Simulation summary

Q: What does RPBE//r2SCAN+rVV10 give for the reaction Mo(MeCp)(CO)2(NO) → O* + C8H7MoNO2* (Mo(MeCp)(CO)2(NO) = dicarbonyl(methylcyclopentadienyl)(nitrosyl)molybdenum) on bare Cu(111) (0.88 nm² cell) (remark: r2SCAN+rVV10 missed its lab check on barriers)?
A: The ΔE‡ (from the adsorbed state) is 1.20 eV and the E_TS − E(separated reactants) is 2.39 eV.

Q: What does rev-vdW-DF2//r2SCAN+rVV10 give for the etch step (*Si)3SiH + H2O(g) → (*Si)3Si(OH) + H2(g) (H2O replacing H) on Si(111), with one H on each top Si atom (1.15 nm² cell) (remark: r2SCAN+rVV10 missed its lab check on barriers)?
A: The ΔE‡ relative to the adsorbed state is 1.46 eV, the transition-state energy vs. reactants at infinite separation is 1.36 eV, the reverse activation energy from the adsorbed products is 1.99 eV and the overall energy barrier, desorption included (largest energy rise from any state to any later state) is 1.46 eV.

Task: estimate the r2SCAN+rVV10 result for the reaction Ru(chd)(CO)3 → Ru(chd)(CO)2* + CO* (Ru(chd)(CO)3 = tricarbonyl(1,3-cyclohexadiene)ruthenium) at a full inhibitor layer of butanal (bound by butanal → C4H7O* + ½ H2; 5.6 per nm²) on clean (100) surface of TiN (1.78 nm² periodic slab model) (remark: not checked against measurements; a structure isn't fully relaxed; from a constrained structure, not a true saddle; its electronic state is in doubt).
Answer: ΔE‡ (from the adsorbed state) 5.40 eV

Task: estimate the r2SCAN+rVV10 result for the reaction O-H* + SiH2(NHtBu)2 → O-SiH(NHtBu)2* + H2 (first ligand exchange) on α-cristobalite SiO2(101) at a hydroxyl coverage of 4.9 nm⁻² (one OH per silanol Si) (computational cell spanning 1.63 nm^2) (remark: this method missed its lab check on barriers).
Answer: transition-state energy above the adsorbed reactants 1.51 eV, relative energy of the TS (separated reactants = 0) 0.28 eV, reverse activation energy relative to the adsorbed products 2.42 eV and overall activation energy (maximum energy increase from any state to any later state, including desorption) 1.51 eV

Task: estimate the r2SCAN+rVV10 result for the reaction N-H* + hexyne → N-(hexyne·H)* (hexyne = 3-hexyne) on a-Si3N4 with 4.3 NH2/nm² and 4.3 NH/nm² (1.16 nm² periodic slab model) (remark: this method missed its lab check on barriers; its edge-sharing tetrahedra may be unusually reactive; one patch of a glass that a learned potential made; the slab has a lower form).
Answer: ΔE‡ (from the adsorbed state) 1.89 eV and E_TS − E(separated reactants) 1.15 eV

Q: What does rev-vdW-DF2//r2SCAN+rVV10 give for the reaction GaCH3(g) + H* → GaH(CH3)* (insertion in a surface bond) at a surface Ge atom next to Si on Si(001)-2×1 with H termination (computational cell spanning 2.36 nm^2) (remark: not checked against measurements)?
A: The transition-state energy above the adsorbed reactants is 0.76 eV, the relative energy of the TS (separated reactants = 0) is 0.16 eV and the E_a,rev is 1.38 eV.

Q: What does rev-vdW-DF2//r2SCAN+rVV10 give for the reaction H* + H* → H2(g) (recombinative desorption) with one atom from each of two neighbouring top atoms that aren't dimerised (GeH-H and GeH-H) on (2×1) phase of H-covered Ge(001) (2.56 nm² simulation cell) (remark: r2SCAN+rVV10 missed its lab check on barriers; a lower path may exist)?
A: The activation energy E_a is 1.83 eV and the reverse activation energy from the adsorbed products is 1.97 eV.

Q: What does rev-vdW-DF2//r2SCAN+rVV10 give for the ligand transfer F* + SiCl2(CH3)2 → Cl* + SiFCl(CH3)2, which hands Cl to a top La atom (originally bonded to 9 F) on LaF3(0001) (in-plane supercell area: 1.33 nm2) (remark: r2SCAN+rVV10 missed its lab check on barriers; other bonds change too)?
A: The ΔE‡ relative to the adsorbed state is 0.64 eV, the transition-state energy vs. reactants at infinite separation is 0.09 eV, the reverse activation energy from the adsorbed products is 1.21 eV and the overall energy barrier, desorption included (largest energy rise from any state to any later state) is 0.65 eV.

Task: estimate the rev-vdW-DF2//r2SCAN+rVV10 result for the reaction NH2* + H* → NH3(g) (recombinative desorption) at two neighbouring top atoms (Ga-NH2 and Ga-H) on otherwise H-terminated GaN(0001) with one Mg atom substituted at the nearest equivalent top-layer site not bonded to the reaction site (three-quarters of the surface atoms H-terminated, A = 1.05 nm² per cell) (remark: r2SCAN+rVV10 missed its lab check on barriers; the surface rearranged as it relaxed).
Answer: activation energy E_a 0.45 eV, reverse activation energy from the adsorbed products 1.24 eV and overall activation energy, largest rise from any state to a later one, with desorption included 1.28 eV

Task: estimate the RPBE//r2SCAN+rVV10 result for the reaction Cl* + H* → HCl(g) (recombinative desorption) at neighbouring atoms of two dimers in one row (Si-Cl and Si-H) on otherwise clean Si(001)-2×1, with one P atom just under the site (2.36 nm² cell) (remark: r2SCAN+rVV10 missed its lab check on barriers; no saddle was found).
Answer: activation energy E_a 2.28 eV

Q: What does r2SCAN+rVV10 give for the reaction Al-O + H2O → Al-OH + H-O of one molecule with one Al-O bond in Al2O3 with an amorphous structure (for cleavage of one 1.72 Å bond selected for a low transition-state energy, where the attacked Al has 4 O neighbors and the departing O has 3 Al neighbors, with angles of 127° and 148° to the bond at that O) (remark: barely checked against measurements; a learned potential made the glass; other bonds change too; probably about 0.2 eV too low, to judge by coupled cluster on molecules; the search is unsure in glasses with a metal; includes the molecule's move from another atom, where it may react more easily; the attacked bond doesn't fully break; a higher saddle may lie on the way)?
A: The reaction barrier measured from the molecule's most stable state beside the bond is 0.49 eV.

Task: estimate the rev-vdW-DF2//r2SCAN+rVV10 result for the reaction O-GaMe2* + O → O-GaMe(CH2)* + OH (hydrogen abstraction by a radical; following O-H* + GaMe3 → O-GaMe2* + CH4; the grafted Ga is bonded to one O and one OH of the surface) on hydroxylated β-Ga2O3(010) with 5.8 terminal and 5.8 bridging OH/nm² (1.37 nm² simulation cell) (remark: not checked against measurements; a spin crossing wasn't calculated).
Answer: transition-state energy relative to the adsorbed state 0.12 eV and saddle-point energy relative to the separated reactants -0.56 eV

Q: What does rev-vdW-DF2//r2SCAN+rVV10 give for the reaction P (adatom) + Si (top layer) → P (top layer) + Si (adatom) (an adatom's exchange into the top layer) on clean Si0.75Ge0.25(001)-2×1, strained to the lattice of Si (−1.0%) (2.36 nm² cell) (remark: not checked against measurements; one random arrangement of the alloy)?
A: The activation energy E_a is 0.95 eV, the E_a,rev is 0.87 eV and the energetic span δE, max(E_j − E_i) with state j after state i is 0.95 eV.